{"formula": "TiSi (titanium monosilicide)", "sg": "Pnma, no. 62", "case": "added Ag atom, on a Si site, having kicked out the Si atom", "xc": "DFT-r2SCAN", "net Bader charge of silver [e]": -1.10, "Ag site moment, m(Ag) [Bohr magnetons]": 0, "relaxation volume [Å3]": 24.8, "shortest silver-silicon distance [Å]": 2.30, "shortest silver-titanium distance [Å]": 2.66}
{"formula": "NiSi (nickel monosilicide)", "sg": "Pnma, no. 62", "case": "interstitial oxygen (Oᵢ), displacing one Ni atom from its lattice site", "xc": "RPBE", "remark": "not checked against measurements", "relative formation energy of O (most stable site = 0) under extreme Ni-rich conditions, at which a native defect forms at no energy cost [eV]": 0.39, "relative formation energy of O (most stable site = 0) under extreme Si-rich conditions, at which a native defect forms at no energy cost [eV]": 1.83, "relative formation energy of O (most stable site = 0) at chemical potentials midway between the two limits [eV]": 0.90}
{"formula": "rutile germanium(IV) oxide", "sg": "P4₂/mnm, no. 136", "case": "palladium on the germanium site (Pd_Ge), charge 0, atom: Ge with 6 O at 1.86 to 1.92 Å, 2.9 Å from the defect", "xc": "HSE06 ΔSCF on r2SCAN geometries", "remark": "such values missed their lab check", "Ge 2p BE shift vs. pristine crystal [eV]": -0.15}
{"formula": "amorphous Ga-Zn oxide (Ga:Zn = 1:2)", "case": "O atom (bonded to 1 Ga and 3 Zn; 3.27 Å from the defect) at interstitial H (charge -1; as a hydroxyl; nearest metals Zn at 2.4 Å, Ga at 2.6 Å, Zn at 2.6 Å, Ga at 2.6 Å and Zn at 3.0 Å)", "xc": "DFT-r2SCAN", "remark": "not checked against measurements; a learned potential made the glass; metals trap two of the electrons, and in HSE06 such forms are almost never as stable as charge +1; without the cell's charged background, about 0.2 eV higher per unit of positive charge; with the core hole its sign may differ", "initial-state O 1s binding energy relative to the average for oxygen in the defect-free film [eV]": -0.27, "initial-state chemical shift of the O 1s XPS binding energy from the same atom's defect-free value [eV]": -0.09}
{"formula": "pristine β-Si₃N₄(0001)", "case": "F atom (bonded to Si of the surface; F-surface Si 1.57 Å) of the adsorbed product of the step WF5* → WF4* + F* (earlier: WF6 dissociates at its bond to F), θ = 0.67 nm⁻²", "xc": "PBEsol ΔSCF on r2SCAN+rVV10 geometries", "remark": "not checked against measurements; the surface is metastable, as it has a lower form; the product may have lower forms", "F 1s binding energy shift relative to F bonded to W in gas-phase WF₆ [eV]": -2.44}
{"formula": "bixbyite diindium trioxide", "case": "sodium on the indium site (Na_In), indium site having 6 oxygen neighbours, mean distance 2.19 Å, excess of spin-up over spin-down worth 1 μB at charge +1 and 0 μB at charge 0", "xc": "DD-r2SCAN", "remark": "the same atoms are lower as another defect; such values missed their lab check", "E(q = +1, R_eq of q = 0) − E(q = +1, R_eq of q = +1) [eV]": 0.73, "HR factor, q = +1, starting at the q = 0 geometry": 22, "effective vibrational energy ħΩ of the charge +1 state along the +1/0 configuration coordinate [meV]": 26, "E(q = 0, R_eq of q = +1) − E(q = 0, R_eq of q = 0) [eV]": 1.28, "HR factor, q = 0, starting at the q = +1 geometry": 34, "effective vibrational energy ħΩ of the charge 0 state along the +1/0 configuration coordinate [meV]": 34}
{"formula": "reaction of Ir(CH₃O)₂F₄ with CH₃OH to form Ir(CH₃O)₃F₃ and HF in the gas phase", "xc": "r2SCAN-D4//ωB97X-D3(BJ)", "remark": "the same calculation in ωB97M-V missed its lab check on activation energies; strong spin-orbit coupling is left out", "transition-state enthalpy relative to the free reactants at 298 K for the quartet pathway [kJ mol⁻¹]": 158.0}
{"formula": "amorphous GaZnO_x (Ga/Zn = 2/1)", "case": "Ga atom (bonded to 4 O; 3.25 Å from the defect) at an O vacancy with two H 3.4 and 5.8 Å away (charge +2; as one H on metal and a hydroxyl; the missing O was bonded to 2 Ga and 1 Zn; the metals nearest to the vacant site are Ga at 1.7 Å, Ga at 2.0 Å, Zn at 2.2 Å, Ga at 3.3 Å and Zn at 3.4 Å)", "xc": "HSE06 on r2SCAN geometries", "remark": "such values missed their lab check; a learned potential made the glass; includes a lasting rearrangement of the glass", "C_Q (e²qQ/h) of ⁷¹Ga [MHz]": 4.8}
{"formula": "vacuum-separated Hf₀.₅Zr₀.₅O₂ (001) slab containing 6 cation layers and constructed from the monoclinic structure (space group P21/c)", "case": "Hf–Zr plane-alternated film, 2×1 periodicity, bare, 2 Dy_Hf and 1 V_O per cell of area 53 Å², dopants in the surface cation layer on the lower-vacuum-level side of the undoped film", "xc": "r2SCAN+rVV10", "remark": "not checked against measurements", "E_sol per Dy (bixbyite Dy₂O₃ → monoclinic HfO₂) [eV per Dy]": -0.222, "vacuum-level step of the doped film minus that of the undoped film (each as the originally higher-level face minus the other) [eV]": 0.65}
{"formula": "monoclinic zirconium(IV) oxide", "case": "fluorine on the oxygen site neighboring fluorine on the oxygen site (F_O–F_O), charge +1, spin 1/2, on the O site with 3 Zr at a mean 2.09 Å and the O site with 3 Zr at a mean 2.09 Å, about C1 symmetry, nucleus: Zr with 5 O at 2.11 to 2.20 Å and 2 F at 2.21 Å, with the most spin", "xc": "r2SCAN on HSE06 geometries", "remark": "not checked against measurements", "⁹¹Zr quadrupole coupling constant C_Q [MHz]": -35.3}
{"formula": "amorphous InGaO_x (In/Ga = 1/1)", "case": "In atom (bonded to 5 O; to 6 O without the defect; 2.58 Å from the defect) at an O vacancy (charge 0; the missing O was bonded to 3 In and 1 Ga; nearest metals In at 1.7 Å, Ga at 1.8 Å, In at 2.2 Å, In at 2.6 Å and Ga at 3.0 Å)", "xc": "LAK on r2SCAN geometries", "remark": "such values missed their lab check, which had only other elements; a learned potential made the glass", "¹¹⁵In quadrupole coupling C_Q (eQV_zz/h) [MHz]": 171}
{"formula": "gaseous CuCp(SMe2)", "case": "name: (cyclopentadienyl)(dimethyl sulfide)copper", "xc": "binary-encounter-Bethe (BEB) theory on G0W0 levels//ωB97X-D3(BJ)", "remark": "not checked against measurements", "electron-impact ionisation rate coefficient for Maxwellian electrons at kT = 2 eV [m³/s]": 1.4e-15, "electron-impact ionisation rate coefficient for Maxwellian electrons at kT = 3 eV [m³/s]": 7.7e-15, "electron-impact ionisation rate coefficient for Maxwellian electrons at kT = 5 eV [m³/s]": 4e-14, "electron-impact ionisation rate coefficient for Maxwellian electrons at kT = 10 eV [m³/s]": 1.8e-13}
{"formula": "an adlayer of SiH on Rh(100)", "case": "1.16 nm² cell", "xc": "RPBE//rev-vdW-DF2", "remark": "a forced packing, past saturation", "E_form per adsorbate (mean, 14.6 nm⁻², reference states SiH₄(g), H₂(g)) [eV]": -1.22}
{"formula": "slab of Pca2_1 Hf₀.₅Zr₀.₅O₂(111) in contact on both sides with the (111) surface of short-circuited rhodium electrodes", "case": "6 cation planes thick, ordered alloy, fcc Rh strained to fit the film, abrupt single-domain model, polarization counted from cubic fluorite, with 1/2 O removed and 1/2 N added for each outermost cation at its top interface, polarized toward the top interface", "xc": "LDA on r2SCAN+rVV10 geometries", "remark": "not checked against measurements", "out-of-plane electric field in the film (negative when opposite to the polarization) [MV/cm]": -1.6}
{"formula": "α-Ga2O3", "sg": "R-3c", "case": "Sr on Ga's site", "xc": "DFT-HSE06", "remark": "a further charge may be stable; not checked against measurements", "lowest stable charge state q [e]": -1}
{"formula": "CH3CH(CH3)CH3 adsorbed on Al/Cu-terminated θ-CuAl2(101)", "xc": "RPBE//rev-vdW-DF2", "remark": "the same calculation in rev-vdW-DF2 missed its lab check", "ΔE_ads (negative for stable adsorption) [eV]": 0.17, "reaction energy of formation from gaseous CH₄ and gaseous H₂ [eV]": 2.53}
{"formula": "4H-carborundum", "case": "rhenium on the carbon site (Re_C), 4H polytype, Re displaced from the quasi-cubic C site, q = +3", "xc": "DFT-r2SCAN", "closest Re···C contact distance among C atoms adjacent to Re or to its site before relaxation [Å]": 2.26, "Re–C stretching force constant for the nearest C among the neighbors of Re and of its initial site [eV/Å²]": 7.9, "rhenium–silicon separation (2 closest Si atoms neighbouring Re or its initial position) [Å]": 2.29, "Re–Si stretching force constant for the 2 nearest Si atoms among the neighbors of Re and of its initial site [eV/Å²]": 14.6, "rhenium–silicon separation (3rd closest Si atom neighbouring Re or its initial position) [Å]": 2.33, "k_stretch(Re–Si) for the 3rd closest Si to Re among those adjacent to it or to its initial site [eV/Å²]": 12.9}
{"formula": "Ir impurity at the bcc-Mo Σ19(116)[11̄0] STGB", "case": "site of lowest segregation energy, one solute atom per 0.61 nm²", "xc": "DFT-r2SCAN", "shortest Ir-Mo distance from the solute [Å]": 2.44, "Ir solute charge from Bader analysis [e]": -1.27, "Ir solute Voronoi volume [Å3]": 16.0}
{"formula": "α-cristobalite SiO₂(101) surface with 4.9 single silanol groups/nm²", "case": "reaction Si-O-H* + SiCl4 → Si-O-SiCl3* + HCl (next cycle's ligand exchange; following O-H* + SiCl4 → O-SiCl3* + HCl and then O-SiCl3* + H2O → O-SiCl2(OH)* + HCl and then O-SiCl2(OH)* + H2O → O-SiCl(OH)2* + HCl and then O-SiCl(OH)2* + H2O → O-Si(OH)3* + HCl; the grafted Si is bonded to one O of the surface), lateral cell size 1.63 nm²", "xc": "transition-state theory on HSE06-D3(BJ)//r2SCAN+rVV10 with a CCSD(T) cluster correction", "remark": "r2SCAN+rVV10 missed its lab check on barriers; a higher saddle may lie on the way", "log10 of the gas-surface reaction rate per available site (s⁻¹) at a reactant partial pressure of 1 Torr and 100 °C": -5.9, "log10 of the gas-surface reaction rate per available site (s⁻¹) at a reactant partial pressure of 1 Torr and 200 °C": -4.5, "log10 of the gas-surface reaction rate per available site (s⁻¹) at a reactant partial pressure of 1 Torr and 300 °C": -3.5, "log10 of the gas-surface reaction rate per available site (s⁻¹) at a reactant partial pressure of 1 Torr and 400 °C": -2.8, "decadic logarithm of the unimolecular rate constant (s⁻¹) for reaction of the adsorbed complex at 100 °C": -0.8, "decadic logarithm of the unimolecular rate constant (s⁻¹) for reaction of the adsorbed complex at 200 °C": 1.8}
{"formula": "Si dangling bond back-bonded to two Si and one O near the HfO₂/Si(001) interface", "case": "0.6 Å into the Si from interface 2, the lower (001) face of Si against HfO2, total charge -1, reaction: Si-H + H in a bond of the channel → bare Si + H2", "xc": "DFT-r2SCAN", "remark": "one path at one site in one model; the bonds that change differ from those named; an end point may not be fully relaxed; the reactants have a lower arrangement; the same calculation in HSE06 missed its lab check", "energy of the initial state relative to the neutral dangling bond alone, H2 in the gas and an electron at the conduction edge of Si [eV]": -0.08}
{"formula": "amorphous form of HfF₄", "case": "ligand transfer F* + Zn(CH3)2 → CH3* + ZnF(CH3), which hands CH3 to a top Hf atom (originally bonded to 6 F), A = 1.39 nm² per surface cell", "xc": "transition-state theory on r2SCAN+rVV10", "remark": "this method missed its lab check on barriers; one site of one small amorphous model; the products lie above the transition state", "base-10 logarithm of the forward rate per unoccupied site in s⁻¹, from the gas at 1 Torr, 350 °C": 4.2, "log10(k [s⁻¹]) from the initial minimum at 150 °C": 11.3, "log10(k [s⁻¹]) from the initial minimum at 250 °C": 11.5, "log10(k [s⁻¹]) from the initial minimum at 350 °C": 11.7}
{"formula": "GaN (gallium mononitride)", "case": "oxygen on the nitrogen site neighboring manganese on the gallium site (O_N–Mn_Ga), lowest formation energy configuration for each q", "xc": "DFT-HSE06", "remark": "not checked against measurements", "relaxation volume in charge state 0 [Å3]": 4.0, "formation energy sensitivity to equibiaxial tensile strain in the (001) plane for the defect with charge 0, ∂E_form/∂ε [meV/%]": -84, "strain derivative of the defect formation energy for uniaxial stress along [100] (tensile strain positive), charge state 0, minimum over defect orientations [meV/%]": -31, "dE_f/dε for uniaxial stress ∥ [100] (ε > 0 in tension, q = 0, max. over orientations) [meV/%]": -25}
{"formula": "Ge–O scission reaction between HCl and a water-solvated germanium silicate cluster (GeF₃-OSi(OH)₃)", "case": "with 3 extra water molecules treated explicitly, 1 mol L⁻¹ preassembled etchant, via an associative pathway", "xc": "ωB97M-V/SMD//B3LYP-D4", "remark": "this method missed its lab check", "Gibbs free energy of activation ΔG‡ at 25 °C for the greatest climb from the reactants or any previously reached minimum [kJ mol⁻¹]": 28.6, "log₁₀(k_TST/s⁻¹) per bond (25 °C, [preassociated etchant] = 1 M)": 7.8}
{"formula": "reaction of the F⁻ anion with Si(OH)₂F–OSi(OH)₃ (model compound for SiO₂) that cleaves the Si–O linkage in water", "case": "4 additional explicit water molecules, 1 M etchant, associative mechanism", "xc": "r2SCAN-D4/SMD//B3LYP-D4", "remark": "this method missed its lab check", "G_rel of the reactant complex (RC) at 25 °C, with the infinitely separated reactants set to zero [kJ mol⁻¹]": -25.3, "G_rel of the 1st TS (forming Si–F bond, 25 °C, zero at separated reactants) [kJ mol⁻¹]": 3.8, "ΔG of the adduct intermediate with respect to the separate reactants at 25 °C [kJ mol⁻¹]": -20.2, "Gibbs energy at 25 °C of the second transition state, where the silicon–oxygen bond breaks, referenced to infinitely separated reactants [kJ mol⁻¹]": 34.0, "product-complex free energy at 25 °C, referenced to the free reactants [kJ mol⁻¹]": -10.6}
{"formula": "GaAs (gallium monoarsenide)", "case": "gallium vacancy neighboring tellurium on the arsenic site (V_Ga–Te_As), charge -1, spin 1/2, about Cs symmetry, nucleus: Ga with 4 As at 2.45 to 2.47 Å, 2.45 Å from the atom with the most spin", "xc": "DFT-HSE06", "remark": "sensitive to the k-mesh", "net unpaired spin inside the atomic Voronoi polyhedron [electrons]": 0.011, "PAW-sphere s spin population of the atom [electrons]": -0.003, "d-projected spin magnetization within the atom's PAW sphere [electrons]": 0.008}
{"formula": "rock salt lead monoselenide", "case": "copper on the lead site (Cu_Pb)", "xc": "DD-RSH-CAM", "d_NN(Cu–Se) at q = -1 [Å]": 2.46, "copper displacement from the lattice site in the -1 charge state [Å]": 1.23}
{"formula": "ligand redistribution SiH(OCH₃)₃(g) + SiH₄(g) → SiH₂(OCH₃)₂(g) + SiH₃OCH₃(g)", "xc": "transition-state theory with Eckart tunneling on r2SCAN-D4//ωB97X-D3(BJ)", "remark": "not checked against measurements; part of the path wasn't followed, so the barrier may be higher", "log10 rate constant (cm3 molecule-1 s-1, 100 °C, high-P limit)": -28.7, "log10 rate constant (cm3 molecule-1 s-1, 200 °C, high-P limit)": -25.6, "log10 rate constant (cm3 molecule-1 s-1, 300 °C, high-P limit)": -23.5, "log10 rate constant (cm3 molecule-1 s-1, 400 °C, high-P limit)": -22.0}
{"formula": "the aqueous conversion of [In(C5H8NO2)(H2O)4]²⁺ (octahedral, singlet, ligand bound by 1 amine N and 1 carboxyl O) to [In(C5H9NO2)(OH)(H2O)4]²⁺ (octahedral, singlet, ligand bound by 1 carboxyl O, protonated at amine N)", "case": "balanced by liquid water; ligand, in any protonation state: L-prolinate", "xc": "ωB97M-V/SMD//B3LYP-D4 with no outer waters", "remark": "not checked against measurements", "Gibbs energy change under standard-state conditions at 25 °C [kJ mol⁻¹]": 2.9}
{"formula": "CaSi", "sg": "Cmcm", "case": "interstitial C next to a vacancy of Ca", "xc": "RPBE", "remark": "not checked against measurements; only metastable, as the same atoms are lower as a pair", "relative formation energy of C (most stable site = 0) under extreme Ca-rich conditions, at which a native defect forms at no energy cost [eV]": 3.56, "relative formation energy of C (most stable site = 0) under extreme Si-rich conditions, at which a native defect forms at no energy cost [eV]": 0.60, "relative formation energy of C (most stable site = 0) at chemical potentials midway between the two limits [eV]": 1.72}
{"formula": "amorphous InGaZnO_x (In/Ga/Zn molar ratio 2/1/3)", "case": "Ga atom (bonded to 4 O; 3.39 Å from the defect) at interstitial H (charge +1; as a hydroxyl; nearest metals Zn at 2.4 Å, In at 2.7 Å, In at 2.7 Å, Zn at 2.9 Å and Zn at 3.0 Å)", "xc": "LAK on r2SCAN geometries", "remark": "such values missed their lab check; a learned potential made the glass", "C_Q (e²qQ/h) of ⁷¹Ga [MHz]": -9.9}
{"formula": "h-boron nitride", "case": "nitrogen vacancy neighboring silicon on the boron site (V_N–Si_B), at the measured lattice, charge -1, spin 1/2, about C2 symmetry, nucleus: B with 3 N at 1.42 to 1.44 Å, 2.68 Å from the atom with the most spin, mean of 2 alike", "xc": "r2SCAN on HSE06 geometries", "remark": "in a test radical the isotropic part was over 25% off the all-electron value", "isotropic hyperfine parameter a for ¹¹B [MHz]": 2.40, "A_dip(¹¹B) (A∥ = A_iso + 2A_dip) [MHz]": 1.03}
{"formula": "gaseous SiCl4", "case": "name: silicon tetrachloride", "xc": "binary-encounter-Bethe (BEB) theory on G0W0 levels//ωB97X-D3(BJ)", "remark": "not checked against measurements", "total electron impact ionisation cross-section at 15 eV [Å²]": 1.51, "total electron impact ionisation cross-section at 20 eV [Å²]": 5.39, "total electron impact ionisation cross-section at 30 eV [Å²]": 10.7, "total electron impact ionisation cross-section at 50 eV [Å²]": 14.9, "total electron impact ionisation cross-section at 70 eV [Å²]": 15.6, "total electron impact ionisation cross-section at 100 eV [Å²]": 14.9}